Computed values

HSE06 on r²SCAN geometries (VASP) predicts that substitutional Mn on the In site at the (111) intrinsic stacking fault in InAs (indium arsenide) (F-43m) (charge -1) (remark: not checked against measurements; uncertain by about 0.005 eV from the potential step across the fault) has a segregation energy (on the site nearest the fault plane, negative if bound, from the side of the polar fault on which the guest's energy is lower) of 0.010 eV and a segregation energy (on the lowest site near the fault, negative if bound, from the side of the polar fault on which the guest's energy is lower) of -0.004 eV.
RPBE on rescaled rev-vdW-DF2 geometries gives Ir_Al in NiAl(100) (Al termination, depth 2.9 Å) (remark: the same calculation in rev-vdW-DF2 missed its lab check on pure metals) a segregation energy (from the like site 5.7 Å deep, negative if this site is favored) of -0.69 eV.
rev-vdW-DF2 gives sulfur replacing one tantalum atom 0.6 Å below the nitrogen-terminated (10-11) face of ε-phase TaN (S relaxes off the site) (remark: this method missed its lab check on pure metals; metastable, as the impurity lies over 1 eV lower away from the site; reference state: metastable, as a structure with a displaced host atom lies over 1 eV lower) a segregation energy (from the like site 3.7 Å deep, negative if this site is favored) of -6.09 eV.
RPBE on r²SCAN geometries predicts that Re on Os's site at the I2 stacking fault on (0001) in Os (P63/mmc) (remark: not checked against measurements) has a segregation energy (on the site nearest the fault plane, negative if bound) of 0.045 eV and a segregation energy (on the lowest site near the fault, negative if bound) of -0.011 eV.
PBEsol on rescaled r²SCAN geometries (VASP) predicts that interstitial hydrogen at an intrinsic stacking fault on the (111) plane of C (Fd-3m) (charge +1) (remark: not checked against measurements; a relaxation didn't converge) has a segregation energy (on the lowest site in the fault, negative if bound) of -0.185 eV.
PBEsol on r²SCAN geometries predicts that Pd on Ti's site at the top of the slip by 1/2[1-10] on (110) in TiN (Fm-3m) (remark: not checked against measurements; the defect leaves one of the sites that were tried; a lower structure may be missing) has a segregation energy (on the site near the fault that is lowest in r2SCAN, but not in this method, negative if bound) of -1.602 eV.
PBEsol on rescaled r²SCAN geometries (VASP) predicts that calcium on a boron site at a coherent twin boundary (CTB) on (111) in BP (F-43m) (a rotation twin, charge -1) (remark: not checked against measurements; uncertain by about 0.005 eV from the potential step across the fault) has a segregation energy (on the site nearest the fault plane, negative if bound, from the side of the polar fault on which the guest's energy is lower) of 0.008 eV and a segregation energy (on the lowest site near the fault, negative if bound, from the side of the polar fault on which the guest's energy is lower) of -0.495 eV.
PBEsol on rescaled r²SCAN geometries (VASP) gives Cu interstitial at the (111) coherent twin boundary in GaP (gallium phosphide) (F-43m) (a rotation twin, charge +1) (remark: not checked against measurements; uncertain by about 0.005 eV from the potential step across the fault) a segregation energy (on the lowest site in the fault, negative if bound, from the side of the polar fault on which the guest's energy is lower) of -0.019 eV.
rev-vdW-DF2 predicts that substitutional Pd at a top-layer Si site of Co/Si-terminated CoSi(100) (remark: this method missed its lab check on pure metals) has a segregation energy (from the like site 4.4 Å deep, negative if this site is favored) of -0.63 eV.
DFT (r2SCAN) gives Si replacing Zr at the metal-centered coherent twin boundary (cations on the twin plane), (111), in ZrN (zirconium nitride) (Fm-3m) (remark: not checked against measurements; the reference site may not be converged; a lower structure may be missing) a segregation energy (on the site nearest the fault plane, negative if bound) of 0.487 eV, a segregation energy (on the lowest site near the fault, negative if bound) of -0.180 eV and a change in the fault energy per 1% of sites (estimated for a dilute random solution) of -0.4 mJ/m².
rev-vdW-DF2 predicts that Co in place of one Cu atom in the top plane of the Cu(111) surface (remark: this method missed its lab check on pure metals; reference state: its moment differs between functionals, so its structure may too) has a segregation energy (from the like site 4.1 Å deep, negative if this site is favored) of 0.36 eV.
PBEsol on r²SCAN geometries predicts that As substituting for Hf at the I2 intrinsic stacking fault on (0001) in Hf (P63/mmc) (remark: not checked against measurements) has a segregation energy (on the site nearest the fault plane, negative if bound) of -0.467 eV.
r²SCAN+rVV10 on rescaled rev-vdW-DF2 geometries predicts that Sc in place of one Si atom 0.6 Å below the Ni-terminated δ-Ni2Si(100) surface (axes b < a < c) (remark: the same calculation in rev-vdW-DF2 missed its lab check on pure metals) has a segregation energy (from the like site 3.5 Å deep, negative if this site is favored) of -0.21 eV.
HSE06 on r²SCAN geometries predicts that substitutional Ga on the Zn site at the (111) intrinsic stacking fault in ZnS (zinc sulfide) (F-43m) (charge +1) (remark: not checked against measurements) has a segregation energy (on the site nearest the fault plane, negative if bound, from the side of the polar fault on which the guest's energy is lower) of 0.009 eV and a segregation energy (on the lowest site near the fault, negative if bound, from the side of the polar fault on which the guest's energy is lower) of -0.007 eV.
rev-vdW-DF2 gives Nb in place of one Ti atom in the top plane of the Ti(0001) surface (remark: this method missed its lab check on pure metals; magnetic, but relaxed without spin; reference state: magnetic, but relaxed without spin) a segregation energy (from the like site 4.5 Å deep, negative if this site is favored) of 0.05 eV.
r²SCAN (VASP) gives substitutional S on the Au site at the (111) intrinsic stacking fault in Au (Fm-3m) (remark: not checked against measurements; a lower structure may be missing) a segregation energy (on the site nearest the fault plane, negative if bound) of -0.128 eV.